Simulation summary

compound & symmetry & functional & result \\
\hline
ordered Cs$_{1.5}$Na$_{0.5}$InBr$_3$ & C2/m, no. 12 & r2SCAN+rVV10 & band centre from the valence band top (filled shells, Br 4p) -2.03 eV \\
MgSb$_2$Te$_4$ & R$\bar{3}$m, no. 166 & r2SCAN+rVV10 & band centre from the valence band top (filled shells, Te 5p) -2.82 eV \\
SnInCdCl$_5$ & C2/c, no. 15 & r2SCAN+rVV10 & band centre from the valence band top (filled shells, Sn 5s) -4.50 eV; electrons per atom (filled shells, Sn 5p) 1.3; electrons per atom (filled shells, Cl 3p) 5.5; band centre from the valence band top (filled shells, Cl 3p) -2.70 eV \\
CsBiSnS3 & P21/m & r2SCAN+rVV10 & band centre from the valence band top (filled shells, Sn 5s) -6.18 eV; electrons per atom (filled shells, Sn 5p) 2.0; electrons per atom (filled shells, S 3p) 4.8; band centre from the valence band top (filled shells, S 3p) -2.66 eV \\
Tl$_3$LiK$_2$I$_6$ & C2/m, no. 12 & r2SCAN+rVV10 & band centre from the valence band top (filled shells, I 5p) -1.44 eV \\
Tl$_6$Cs$_{11}$Cl$_{29}$ & C2/m, no. 12 & r2SCAN+rVV10 & band centre from the valence band top (filled shells, Cl 3p) -1.05 eV \\
Nb$_3$Tl$_2$Cl$_9$ & C2/m, no. 12 & r2SCAN+rVV10 & band centre from the valence band top (filled shells, Cl 3p) -4.40 eV \\
CuLaTeS & P2$_1$/c, no. 14 & r²SCAN & band centre from the valence band top (filled shells, Te 5s) -11.32 eV; electrons per atom (filled shells, Te 5p) 4.6; band centre from the valence band top (filled shells, Te 5p) -2.84 eV; electrons per atom (filled shells, S 3p) 4.7; band centre from the valence band top (filled shells, S 3p) -3.44 eV \\
ScCuAgCl$_6$ & C2/c, no. 15 & r2SCAN+U & band centre from the valence band top (filled shells, Cl 3p) -2.61 eV \\
PaCsCl$_6$ & F$\bar{4}$3m, no. 216 & r2SCAN+rVV10 & band centre from the valence band top (filled shells, Cl 3p) -1.12 eV \\
In$_2$CdLiCl$_5$ & Cmc2$_1$, no. 36 & r2SCAN+rVV10 & band centre from the valence band top (filled shells, Cl 3p) -3.27 eV \\
PdPb$_2$Cl$_6$ & P2$_1$/c, no. 14 & r2SCAN+rVV10 & band centre from the valence band top (filled shells, Cl 3p) -2.66 eV \\